DFT results

When the ruthenium niobium nitride RuNbN2 [#156] is calculated with rSCAN, the electronic density of states near the Fermi level (within about 0.2 eV) is 0.403 states/eV per atom.

When the strontium ruthenium niobium oxide Sr2RuNbO6 [#87] (+1.5% biaxial strain in the (001) plane) is calculated with MACE-MPA-0 (machine-learned potential), the strain-induced change in total energy is 3.882 meV/atom and the average in-plane normal stress (+ tensile, − compressive) is 3.129 GPa.

We ran vdW-DF on the zirconium platinum germanide ZrPtGe [#131] (remark: doubtful: it includes the strain energy of another functional's geometry) and found that its configurational energy (F-43m ordering taken as zero) is 385.1 meV/atom.

We ran DFT (PBE) on SSeTeZn3 [#156] and found that its electron band mass is 0.10 m₀.

When BrIMg [#156] (+0.8% uniaxial strain along [11-20]) is calculated with PET-MAD-S 1.6+D3(BJ) (machine-learned potential) (remark: without LO-TO splitting), the maximum zone-center phonon frequency (no LO-TO splitting) is 278 cm-1.

When ordered Zr0.5Ti0.5Si0.5Ge0.5 [#25] is calculated with DFT (PBE) (remark: doubtful), the average Fermi velocity is 3.722 10⁵ m/s.

When Mg2Co3Fe3C2 [P-4m2] is calculated with MACE-MPA-0 (machine-learned potential), the polycrystalline shear modulus in the Voigt-Reuss-Hill approximation is 82.38 GPa, the Hill-averaged Young's modulus is 212.1 GPa, the second-order elastic constant C11 is 295.8 GPa, the second-order elastic constant C12 is 97.94 GPa, the second-order elastic constant C13 is 102.4 GPa and the second-order elastic constant C33 is 296.0 GPa.

We ran PET-MAD-S 1.6 (machine-learned potential) on AlB4As5 [R3m] (remark: without LO-TO splitting) and found that its maximum zone-center phonon frequency (no LO-TO splitting) is 671 cm-1.

When the lithium manganese gallium oxide Li2Mn3GaO8 [#166] is calculated with HSE06 hybrid DFT, the net magnetic moment μ is 0.57 Bohr magnetons per atom.

We ran DFT-LDA on ordered Sn0.5Ge0.5 [#53] (+1% biaxial strain in the (001) plane, other dimensions held) and found that its electronic density of states near the Fermi level (within about 0.2 eV) is 0.113 states/eV per atom.

When t-LaNbO4 is calculated with DFT (PBE), the electron band mass is 3.38 m₀.

When ordered In0.5Al0.5S0.75Se0.25 [#6] (-0.75% biaxial strain in the (010) plane) is calculated with DFT (PBEsol), the theoretical smallest direct gap is 1.638 eV.

When V3Cr3Ga2 [Pmm2] is calculated with r2SCAN meta-GGA (remark: doubtful: it includes the strain energy of another functional's geometry), the formation energy per atom is -0.05 eV atom⁻¹.

When CGePbSn [#115] (-2.4% biaxial strain in the (001) plane, other dimensions held) is calculated with DFT (PBE), the average in-plane normal stress (+ tensile, − compressive) is -3.557 GPa.

When the tantalum niobium vanadium oxide TaNb2VO10 [#81] (-1.2% biaxial strain in the (001) plane) is calculated with MACE-MPA-0 (machine-learned potential), the volume is 14.4 Å³/atom.

When MnZnO2 [P3m1] (+0.8% uniaxial strain along [1-100]) is calculated with DFT (PBEsol) (remark: not the ground state), the a-axis length is 3.316 Å, the unit-cell edge length c is 10.60 Å, the mass density is 5.042 g/cm3, the average nearest-neighbor distance is 2.006 Å, the smallest first-neighbour distance of oxygen is 1.985 Å and the distance from oxygen to the furthest atom in its first coordination sphere is 2.047 Å.

When CN3Nb4 [#38] (Amm2 order) is calculated with DFT-LDA, the volume is 10.6 Å³/atom.

When Pt2Mo-type Ni2V [#71] (+1% uniaxial strain along [100]) is calculated with WC, the theoretical E_gap is 0.00 eV.

We ran AM05 on intermetallic Au3Cd [#221] (at 12 GPa) and found that its electronic density of states near the Fermi level (within about 0.2 eV) is 0.295 states/eV per atom.

We ran DFT (PBE) on the potassium sodium gallium phosphide K2NaGaP2 [#72] and found that its electron band mass is 0.17 m₀.

When B1 INa (-3% uniaxial strain along [111]) is calculated with PBE+D3, the lowest optical-branch frequency at the BZ center (negative for an imaginary mode) is 125.2 cm-1.

When ordered Ta0.4Nb0.6P [#12] is calculated with PET-OMat-S (machine-learned potential), the volume is 16.5 Å³/atom.

We ran r²SCAN+rVV10 on the silver boride AgB [#194] and found that its electronic density of states near the Fermi level (within about 0.2 eV) is 0.218 states/eV per atom and its average Fermi velocity is 6.310 10⁵ m/s.

We ran HSE06 hybrid DFT on In2AlAs3 [P3m1] and found that its theoretical E_gap is 0.87 eV.